DFT results

[SevenNet-l3i5 (machine-learned potential)] (11-20)-oriented zirconium carbosulfide MAX phase surface, 8.5 Å slab: specific surface energy = 1.7 J m-2
[DFT (PBE)] (001)-oriented ferric titanate surface (Cmcm, No. 63), 15.2 Å slab (remark: not the ground state): vacuum work function = 5.0 eV
[DFT (PBE)] In4AsPSb2 (Pm, No. 6): crystal density = 5.219 g cm⁻³, average nearest-neighbor distance = 2.686 Å, average bond length from P to its 4 closest atoms = 2.651 Å, average bond length from As to its 4 closest atoms = 2.728 Å
[DFT (PBE)] Ge7Si5 (Cm, No. 8), neutral Si vacancy defect (VSi) (site 1 of 5), Si-rich case, periodic cell with 36 atoms (remark: doubtful: it includes the strain energy of another functional's geometry): E_f = 2.2 eV
[r2SCAN+D3(BJ)] Hf2TiS6 (C2/m, No. 12), nanosheet, 1L nanosheet: average nearest-neighbor distance = 2.476 Å, thickness between the outermost atoms = 2.916 Å, lattice constant a = 3.563 Å, length of lattice vector b = 18.48 Å
[DFT (PBEsol)] SrCaCd4Sb4 (C2/m), (010) surface, 9.4 Å film: E_vac − E_CBM = 3.4 eV
[DFT (PBEsol)] NiCu2 (Immm, No. 71): ΔEf = 0.0 eV atom⁻¹
[DFT (PBEsol)] PtCu4Al2 (R3m, No. 160), Cd substitutional on Cu (CdCu) (next to 3 Al, 6 Cu and 3 Pt), 25% Cd substitution: N(E) within ~0.4 eV of EF = 0.363 states/eV per atom
[r2SCAN meta-GGA] η-Fe5Si3, Co substitutional on Fe (CoFe) (8-fold site), 1 out of 20: N(E) within ~0.4 eV of EF = 0.617 states/eV per atom, spin polarization near the Fermi level = -54.83 %, total spin moment ms of the cell = 34.57 μ_B, largest local magnetic moment (spin contribution) = 2.170 μ_B
[HSE06@PBE] (110)-oriented YAl2N3 surface (Cmc21, No. 36), 5.0 Å slab: valence band maximum below the vacuum level = 4.2 eV
[PET-MAD-S 1.6 (machine-learned potential)] Hf2NbTaTiC5 (Imm2): isotropic shear modulus μ (Hill approximation) = 173.7 GPa, VRH-averaged elastic modulus E = 421.5 GPa, highest phonon frequency at q = 0 for the cell used in the calculation = 616.4 1/cm, excess enthalpy over a mechanical mixture of Imm2 Hf2NbTi2C5 and Imm2 Hf2NbTa2C5 = -16.43 meV/atom, ν (Hill average) = 0.214, polycrystalline longitudinal elastic wave velocity vl = 6.672 km/s
[WC] HfSn2SiO8 (P-1, No. 2) (remark: doubtful: it includes the strain energy of another functional's geometry): excess enthalpy over a mechanical mixture of R-3 Sn3SiO8 and R-3 Hf3SiO8 = -6.064 meV/atom
[DFT (PBE)] K6Cl5Br (P2/m, No. 10): shortest interatomic distance = 3.164 Å
[r2SCAN meta-GGA] TiMoAl4 (Amm2, No. 38): N(E) within ~0.4 eV of EF = 0.570 states/eV per atom
[r2SCAN meta-GGA] HfTaC2 (R-3m, No. 166), neutral Ta vacancy defect (VTa), supercell size: 32 atoms: N(E) within ~0.4 eV of EF = 0.192 states/eV per atom
[HSE06@PBE] Ga2AlSb3 (Imm2), (100) surface, 8.8 Å film: computed direct band gap = 1.365 eV
[DFT (PBE)] MgCdZnO3 (Cm), (010) surface, 5.0 Å film: valence band maximum below the vacuum level = 5.5 eV
[MACE-MPA-0 (machine-learned potential)] W2MoTeO12 (P1, No. 1): isotropic shear modulus μ (Hill approximation) = 77.41 GPa, VRH-averaged elastic modulus E = 173.6 GPa, highest phonon frequency at q = 0 for the cell used in the calculation = 976.4 1/cm, ν (Hill average) = 0.121, polycrystalline longitudinal elastic wave velocity vl = 5.578 km/s, S-wave velocity of the polycrystalline material = 3.662 km/s
[DFT (PBEsol)] Mg3CdO4 (P-43m, No. 215): compression modulus = 116 GPa
[r2SCAN meta-GGA] (001)-oriented titanium monoselenide surface (Pnma, No. 62), 12.3 Å slab (remark: doubtful: it includes the strain energy of another functional's geometry): specific surface energy = 1.3 J m-2
[PET-OMat-S (machine-learned potential)] Ga5As4Sb (Imm2, No. 44): ΔEf = -0.3 eV atom⁻¹
[r2SCAN+D3(BJ)] CdI2-type magnesium iodide, nanosheet, N = 3 layers: valence band maximum below the vacuum level = 6.7 eV
[DFT (PBE)] (110)-oriented CoCuAl surface (F-43m, No. 216), 5.8 Å slab (remark: doubtful): vacuum work function = 4.3 eV
[DFT (PBE)] Mg3MnTe4 (P-4m2, No. 115), neutral Te vacancy defect (VTe) (next to 4 Mg), 32-atom host supercell, chemical potentials taken from the elemental phases: E_f = 3.6 eV